First-principles data

At the optB88-vdW level, In₂SeS (P2/m) (remark: doubtful: it includes the strain energy of another functional's geometry) shows a heat of formation of -0.6 eV/atom.